First-principles data

Compound; System; Method; Remark; Result
N on O's site in a stack of monoclinic HfO2(010) between TiN(001) electrodes; 2.1 Å from the electrode's outer plane at interface 1, at a site bonded to 3 Hf + 1 Ti, 9.4×10¹³ per cm²; HSE; "one site in one model; includes another atom's leaving its site"; "defect-induced gain in Bader electrons of the electrode -0.37; Bader charge of the N atom -1.61 e"
an O vacancy in a stack of amorphous Al2O3 between Mo(110) electrodes with 6.2 more O per nm²; 9.6 Å from the electrode's outer plane at interface 2, in the amorphous Al2O3, at a site bonded to 3 Al, 8.9×10¹³ per cm²; HSE; "one site in one model; unstable Bader basins"; defect-induced gain in Bader electrons of the electrode -0.02
V_O in an o-phase Hf₀.₅Zr₀.₅O₂ MIM capacitor (TiN(111) electrodes, 5.6 added O per nm²); in orthorhombic Hf₀.₅Zr₀.₅O₂, 4.0 Å from the outermost electrode plane at interface 2, site coordinated by 2 Hf and 2 Zr, 6.3×10¹³ cm⁻²; LAK; one site in one model; defect-induced gain in Bader electrons of the electrode -0.02